DFT results

TlCr5Se8 (P-1), titanium atom occupying a chromium lattice site (TiCr) (site 1 of 3), 1/10 substitution / r2SCAN / substitutional energy: -1.15 eV
ZrNbAlC (P-3m1), Ge substituting for Al, 1 in 8 / rev-vdW-DF2 (remark: doubtful: it includes the strain energy of another functional's geometry) / substitutional energy: -0.41 eV
Sc4ZnC2Bi (P-6m2), tungsten atom occupying a scandium lattice site (WSc) (site 2 of 2), 1/16 substitution / r2SCAN+SOC / substitutional energy: 0.62 eV
IrRh5Al6 (C2/m), Ga substituting for Al (next to 2 Ir and 6 Rh), 1 in 18 / PET-OMAD-S (machine-learned potential) / substitutional energy: 0.82 eV
Nb6SnS8 (P-3), selenium atom occupying a sulfur lattice site (SeS) (4-fold site), 1/24 substitution / N12 (remark: doubtful: it includes the strain energy of another functional's geometry) / substitutional energy: 0.42 eV
InAsO4 (Cmcm), tin atom occupying an indium lattice site (SnIn), 1/8 substitution / vdW-DF-C09 (remark: doubtful: it includes the strain energy of another functional's geometry) / substitutional energy: 0.79 eV
CoPd3Si4 (Pm), Al substituting for Co, 1 in 4 / MACE-MPA-0 (machine-learned potential) / substitutional energy: 1.37 eV
Pd3In (Pm-3m), rhodium atom occupying a palladium lattice site (RhPd), 1/24 substitution / r2SCAN+SOC / substitutional energy: 0.72 eV
LaIrPtGa2 (Cmme), Co substituting for Pt, 1 in 6 / PBEsol / substitutional energy: 1.64 eV
Ti2SiSb3 (P-4m2), cadmium atom occupying an antimony lattice site (CdSb) (9-fold site), 1/12 substitution / PBEsol / substitutional energy: 1.25 eV
BaBOF3 (P21/c), S substituting for F (site 1 of 3), 1 in 24 / r2SCAN+rVV10 (remark: doubtful: the cell isn't fully relaxed) / substitutional energy: 6.10 eV
CuInGe2O6 (R3), Pb substituting for Cu, 1 in 4 / PET-OMat-S (machine-learned potential) / substitutional energy: 0.25 eV
KTcCl3 (Cc), selenium atom occupying a chlorine lattice site (SeCl) (site 1 of 6), 1/24 substitution / HSE06 / substitutional energy: 1.48 eV
Ti3TaIn2 (P4/mmm), hafnium atom occupying a tantalum lattice site (HfTa), 1/4 substitution / PET-OMAD-S (machine-learned potential) / substitutional energy: 0.38 eV
MgAlB4 (P6/mmm), indium atom occupying a magnesium lattice site (InMg), 1/4 substitution / MS-B86bl (remark: doubtful) / substitutional energy: 2.33 eV
K2AuBr4 (P4/mmm, No. 123), substitutional Rb impurity at the K site, on 1 of 8 sublattice sites / WC (remark: doubtful: it includes the strain energy of another functional's geometry) / substitutional energy: -0.09 eV
beta-SeO2, copper atom occupying a selenium lattice site (CuSe) (site 1 of 2), 1/16 substitution / HSE06+D3(BJ) (remark: doubtful: it includes the strain energy of another functional's geometry) / substitutional energy: 3.65 eV
SnGeBi2Te5 (R3m), chlorine atom occupying a tellurium lattice site (ClTe) (next to 6 Bi), 1/20 substitution / HSE06 (remark: doubtful: it includes the strain energy of another functional's geometry) / substitutional energy: -0.18 eV
LiBaBi (P63/mmc), Sb substituting for Bi, 1 in 8 / PBEsol / substitutional energy: -0.27 eV
CaZrSi2O7 (C2), Sb substituting for Si, 1 in 6 / PET-OMat-S (machine-learned potential) / substitutional energy: 6.22 eV
Rb3AuBr2 (I4/mmm), sodium atom occupying a rubidium lattice site (NaRb) (next to 4 Au and 2 Br), 1/15 substitution / PBEsol / substitutional energy: 0.49 eV
MgPb3Sn2Te6 (P-1), Bi substituting for Te (next to 3 Pb and 3 Sn), 1 in 18 / LDA (remark: doubtful: it includes the strain energy of another functional's geometry) / substitutional energy: 1.14 eV
Ga7AlTe2Se6 (P3m1), cadmium atom occupying a gallium lattice site (CdGa) (site 3 of 7), 1/28 substitution / rVV10 / substitutional energy: 0.79 eV
Y3GaS6 (Cmc2_1), tin atom occupying a gallium lattice site (SnGa), 1/4 substitution / PBEsol / substitutional energy: 1.65 eV